Calculated properties

## α-Al2O3 [R-3c], Ge on Al's site next to Ge on Al's site, charge +1, spin 1/2, about C3 symmetry, nucleus: Al with 6 O at 1.83 to 2.00 Å, 3.4 Å from the atom with the most spin, mean of 3 alike
r²SCAN on HSE06 geometries results
remark: this charge is never the stable one; the isotropic part lacks core polarization
²⁷Al isotropic hyperfine coupling constant: 4.67 MHz
²⁷Al dipolar hyperfine coupling b (A∥ = a_iso + 2b): 0.78 MHz

## wurtzite AlN [P63mc], Ta on Al's site, charge +1, spin 1/2, about Cs symmetry, nucleus: Al with 4 N at 1.88 to 1.91 Å, 3.26 Å from the atom with the most spin
DD-PBE0 on HSE06 geometries results
remark: the isotropic part lacks core polarization
²⁷Al isotropic hyperfine coupling constant: 27.0 MHz
²⁷Al dipolar hyperfine coupling b (A∥ = a_iso + 2b): 2.29 MHz